Simulation summary

Crystal, Space group, System, Theory, Remark, "γ_usf, relaxed parallel as well as perpendicular to the slip plane [mJ/m²]"
cubic CdTe, F4̄3m, "γ-line for a rigid shift of 1/2[11̄0] on the (111) plane, shuffle-type slip, interplanar direction compressed by 3%, energy counted with the work against the fixed normal stress", PBEsol on r2SCAN geometries, not checked against measurements, 323